{"formula": "MoTiV2", "sg": "Fm-3m", "xc": "LDA+SOC", "density of states within about 0.2 eV of the Fermi level [states/eV per atom]": 1.788}
{"formula": "beta-zirconium monosilicide", "sg": "Cmcm", "case": "(010) in-plane biaxial strain of +3%", "xc": "GGA-PBEsol", "density of states within about 0.2 eV of the Fermi level [states/eV per atom]": 0.326, "energy relative to the unstrained cell [meV/atom]": 30.79, "mean in-plane stress, positive in tension [GPa]": 8.912}
{"formula": "TiNbAu", "sg": "P4/nmm", "case": "+2.4% uniaxial strain along [100]", "xc": "GGA-PBEsol", "density of states within about 0.2 eV of the Fermi level [states/eV per atom]": 0.913, "energy relative to the unstrained cell [meV/atom]": 3.655, "uniaxial stress, positive in tension [GPa]": 3.108}
{"formula": "C4NbTaTi2", "sg": "Pmm2", "xc": "r²SCAN", "density of states within about 0.2 eV of the Fermi level [states/eV per atom]": 0.284}
{"formula": "AlGaTa4", "sg": "I422", "xc": "GGA-PBEsol", "density of states within about 0.2 eV of the Fermi level [states/eV per atom]": 0.543, "shear modulus (Hill average) [GPa]": 120.1, "Young's modulus (Hill average) [GPa]": 299.5, "elastic constant C11 [GPa]": 316.0, "elastic constant C12 [GPa]": 155.2, "elastic constant C13 [GPa]": 118.9}
{"formula": "AuLaSiZn2", "sg": "Imm2", "xc": "r²SCAN-L", "density of states within about 0.2 eV of the Fermi level [states/eV per atom]": 0.355}
{"formula": "BCIn2Zr4", "sg": "P-3m1", "xc": "vdW-DF3-opt2", "density of states within about 0.2 eV of the Fermi level [states/eV per atom]": 0.490}
{"formula": "CuSn2", "sg": "I4/mcm", "xc": "HSE", "density of states within about 0.2 eV of the Fermi level [states/eV per atom]": 0.367}
{"formula": "CoMn3Ni4", "sg": "P4/mmm", "case": "+0.8% uniaxial strain along [110]", "xc": "LDA", "remark": "not the ground state", "density of states within about 0.2 eV of the Fermi level [states/eV per atom]": 1.535, "spin polarisation near the Fermi level [%]": -0.07, "largest spin moment on one atom [μB]": 1.638}
{"formula": "CdRh2Sn", "sg": "Fm-3m", "xc": "r²SCAN", "density of states within about 0.2 eV of the Fermi level [states/eV per atom]": 0.621, "mean Fermi velocity [10⁵ m/s]": 3.925}
{"formula": "C3Si4Sn3", "sg": "R3m", "xc": "LDA", "density of states within about 0.2 eV of the Fermi level [states/eV per atom]": 0.200}
{"formula": "Li2MgZn", "sg": "Fm-3m", "xc": "HSE", "density of states within about 0.2 eV of the Fermi level [states/eV per atom]": 0.318, "mean Fermi velocity [10⁵ m/s]": 10.76, "shear modulus (Hill average) [GPa]": 17.46, "Young's modulus (Hill average) [GPa]": 43.94, "elastic constant C11 [GPa]": 38.56, "elastic constant C12 [GPa]": 26.22}
{"formula": "InGeS", "sg": "P4/nmm", "case": "on the lattice of YGeS", "xc": "LDA (VWN)", "density of states within about 0.2 eV of the Fermi level [states/eV per atom]": 0.363}
{"formula": "In4SSe", "sg": "C2/m", "case": "+2% biaxial strain in the (001) plane, other dimensions held", "xc": "AM05", "density of states within about 0.2 eV of the Fermi level [states/eV per atom]": 0.284}
{"formula": "IrMo4Nb2Pt", "sg": "Pmmm", "xc": "rMS-RPBEl", "density of states within about 0.2 eV of the Fermi level [states/eV per atom]": 1.125}
{"formula": "Ge2HfTa2Zr", "sg": "I4mm", "case": "ε_[110] = +1%, uniaxial", "xc": "GGA-PBEsol", "density of states within about 0.2 eV of the Fermi level [states/eV per atom]": 0.463, "energy relative to the unstrained cell [meV/atom]": 1.890, "uniaxial stress, positive in tension [GPa]": 3.183}